[LDA] Ga4AlPAs4 (Cm), (010) surface, 7.9 Å film: valence band maximum below the vacuum level = 5.26 eV
[revPBE+D3(BJ)] CdHg2Te3 (Imm2), (0 1 0) surface, 6.9-Å-thick slab: valence band maximum below the vacuum level = 4.85 eV
[HSE06@PBE] Bi3SbSeTe5, nanosheet (remark: doubtful): valence band maximum below the vacuum level = 5.68 eV
[PBEsol] barium zirconium trisulfide (BaZrS3) (P3m1), (11-20) surface, 4.5-Å-thick slab: valence band maximum below the vacuum level = 5.42 eV